DFT results

[harmonic transition-state theory on optB88-vdW//rev-vdW-DF2] the reaction Nb(CH3)3Cl2* → Nb(CH3)2Cl2* + CH3* on Si-terminated NbSi2(10-12) precovered with 13.7 Si per nm², 1.53 nm² cell (remark: the same calculation in rev-vdW-DF2 missed its lab check on clean surfaces' barriers; the layer has a lower arrangement that the search missed; the barrier may be too high, as the path starts above the reactants' lowest state; may be too fast, as any rise to the separated fragments isn't counted): log10 of the fraction of gas-phase collisions with the surface that lead to reaction at 300 °C = -4.4
[harmonic transition-state theory on rev-vdW-DF2] the reaction CH3CH2I* → CH3CHI* + H* on Ir(111) precovered with 1.9 hfac per nm², 1.61 nm² cell, hfac: hexafluoroacetylacetonate (remark: this method missed its lab check on clean surfaces' barriers; any barrier to entering the layer is left out): log10(reaction probability per collision from the gas) at 300 °C, site blocking by the layer ignored = -0.3
[harmonic transition-state theory on RPBE//rev-vdW-DF2] dissociation step *RuCl2(CO)3 → *RuCl2(CO)2 + *CO on B/Ru(0001) with 23.6 B atoms per nm² already on the surface, simulation cell of 1.02 nm² in the surface plane (remark: the layer has a lower arrangement that the search missed; the barrier may be too high, as the path starts above the reactants' lowest state; the saddle has no imaginary mode on a rigid slab; the search may have missed a lower arrangement of the layer; a lower path, on which other bonds change too, may exist; may be too fast, as any rise to the separated fragments isn't counted): log10 of the fraction of gas-phase collisions with the surface that lead to reaction at 300 °C = -4.2
[harmonic transition-state theory on r2SCAN+rVV10//rev-vdW-DF2] reaction CoCp2* → Co(cyclo[CCHCHCHCH])(Cp)* + H* on Co/Si-terminated CoSi(100) precovered with 5.1 CH3 per nm², simulation cell of 1.56 nm² in the surface plane (remark: the same calculation in rev-vdW-DF2 missed its lab check on clean surfaces' barriers; any barrier to entering the layer is left out; the slab's lower magnetic state isn't used; may be too fast, as any rise to the separated fragments isn't counted): log10(reaction probability per collision from the gas) at 300 °C, site blocking by the layer ignored = -0.7